Simulation summary

Calculations on the (10-10) surface of Sc3CoAl3Sn2 [P-62m] (6.0 Å film) with PBEsol yield a calculated band-gap energy of 0.0 eV.
Calculations on Fe4AsP3Se4 [P1] with HSE06 yield a calculated band-gap energy of 1.2 eV.
With r²SCAN, we obtain for PdTl2Br4Cl2 [I4/mmm] a calculated band-gap energy of 0.6 eV.
With PBEsol, we obtain for an AgCuGa$_{4}$(1 0 1) slab [P4/mmm, No. 123] (3.4 Å thick film) a calculated band-gap energy of 0.0 eV.